Calculated properties

PBEsol run on Nb₄Rh₄AsP₃ (Pm) finished: bulk modulus = 248 GPa
PET-OMat-S (machine-learned potential) run on Nb3Ge2 (P4/mbm) finished: bulk modulus = 174 GPa
MACE-MPA-0 (machine-learned potential) run on ScZrCoZn (F4̄3m) finished: bulk modulus = 106 GPa
PET-MAD-S 1.6+D3(BJ) (machine-learned potential) run on NaLiMgTe₂ (Cm) finished: bulk modulus = 26 GPa
PET-OMat-S (machine-learned potential) run on Ni₃Co₂Pt (Pm) finished: bulk modulus = 189 GPa
MACE-MPA-0 (machine-learned potential) run on Hg₄Pd₅ (I4/mmm) finished: bulk modulus = 95 GPa
GAM run on delafossite AgInO2 (R-3m) finished: bulk modulus = 97 GPa
BLYP run on Cs3H2F (Immm) finished: bulk modulus = 12 GPa